DFT results

DFT (r2SCAN) gives Hf<sub>3</sub>Co<sub>4</sub>Si<sub>4</sub> in No. 71 an average DOS within approximately ±0.4 eV of the Fermi level of 0.604 states/eV per atom.

hybrid DFT (HSE06) predicts that Ni6Zn2N in P4/mmm has an average DOS within approximately ±0.4 eV of the Fermi level of 0.399 states/eV per atom.

rev-vdW-DF2 predicts that the neutral Mg self-interstitial in Mg<sub>3</sub>TiTa<sub>3</sub>N<sub>8</sub> in No. 166 (30-atom host supercell) has an average DOS within approximately ±0.4 eV of the Fermi level of 0.255 states/eV per atom.

LAK predicts that a Cr atom occupying a vanadium lattice site (8-fold site) in MgV<sub>4</sub>O<sub>10</sub> in No. 38 (with 25% chromium) has an average DOS within approximately ±0.4 eV of the Fermi level of 0.151 states/eV per atom, a spin polarization near the Fermi level of 93.96 %, a net magnetic moment of the simulation cell (spin only) of 3 μB and a maximum local spin moment of 1.333 μB.

DFT (r2SCAN) predicts that Ge<sub>3</sub>BiGaTe<sub>6</sub> in No. 8 has an average DOS within approximately ±0.4 eV of the Fermi level of 0.298 states/eV per atom.

r2SCAN+D3(BJ) predicts that a neutral B interstitial in MgLa<sub>2</sub>CBi in No. 123 (40-atom host supercell) has an average DOS within approximately ±0.4 eV of the Fermi level of 0.405 states/eV per atom.

DFT (r2SCAN) gives a B atom occupying a Te lattice site in NiAs-type scandium monotelluride (with 5.56% boron) an average DOS within approximately ±0.4 eV of the Fermi level of 0.682 states/eV per atom.

DFT (PBEsol) predicts that Ti3NbNiCu3 in Pmm2 has an average DOS within approximately ±0.4 eV of the Fermi level of 0.620 states/eV per atom and a ΔE<sub>mix</sub> vs. Pmm2 Ti<sub>4</sub>NiCu<sub>3</sub> and Pmm2 Nb<sub>4</sub>NiCu<sub>3</sub> of -13.14 meV atom⁻¹.